Simulation summary

## gas-phase ion-pair formation e⁻ + TiF2(NMe2)2 → TiF2(NMe2)⁺ + NMe2⁻ + e⁻
ωB97M-V//ωB97X-D3(BJ) results
remark: not checked against measurements
thermochemical threshold at 0 K: 10.13 eV

## SiO2(101) (α-cristobalite, single SiOH: 4.9 nm⁻²), O atom (in C6H14O3V; bonded to V; accepting an H bond from O) of the adsorbed product of the step O-H* + VO(OiPr)3 → O-VO(OiPr)2* + iPrOH, coverage 0.61 per nm²
r²SCAN ΔSCF on r²SCAN+rVV10 geometries results
remark: not checked against measurements; the product may have lower forms
core-level O 1s binding-energy shift (relative to O bonded to V in gaseous VO(OiPr)3): 0.46 eV
initial-state part of the O 1s shift (relative to O bonded to V in gaseous VO(OiPr)3): 1.06 eV
final-state (screening) part of the O 1s shift (relative to O bonded to V in gaseous VO(OiPr)3): -0.60 eV

## aqueous conversion of [Zn(CH2N5)(OH)(H2O)2] (distorted tetrahedral, singlet, ligand bound by 1 ring N) to [Zn(CH2N5)(OH)(H2O)3] (trigonal bipyramidal, singlet, ligand bound by 1 ring N), balanced by liquid water; ligand, in any protonation state: 5-aminotetrazolate
ωB97M-V/SMD//B3LYP-D4 with no outer waters results
remark: not checked against measurements
change in standard Gibbs free energy at 25 °C: 3.4 kJ/mol

## wurtzite AlN with In on 4.17% of the cation sites and La on 4.17% of the cation sites, stress-free, one quasi-random Al44In2La2N48 cell, single domain
PBEsol results
remark: not checked against measurements
33 component of the piezoelectric stress tensor e: 1.55 C/m²
31 component of the piezoelectric stress tensor e: -0.62 C/m²
15 component of the piezoelectric stress tensor e: -0.43 C/m²
effective thin-film piezoelectric coefficient e31,f: -1.13 C/m²